DFT-r2SCAN predicts that Sr2Y2O5 (P4/mmm) has a cell volume per atom of 16.9 Å3/atom.